First-principles data

1. indium gallium aluminum nitride InGaAlN3 (Cm, no. 8), uniaxial [100] strain of +1.2%: PBE mean atomic volume 12.7 Å³ per atom
2. barium lanthanum titanium oxide BaLa2TiO6 (R32, no. 155), at p = 2 GPa: PET-MAD-S 1.6+D3(BJ) (machine-learned potential) mean atomic volume 17.1 Å³ per atom
3. aluminum gallium nitride AlGa3N4 (Pm, no. 6): GFN1-xTB (tight binding) mean atomic volume 12.8 Å³ per atom
4. PbSi5C6 (P3m1, no. 156), biaxial ε∥ = -0.8%, (10-10) plane: PBEsol mean atomic volume 11.3 Å³ per atom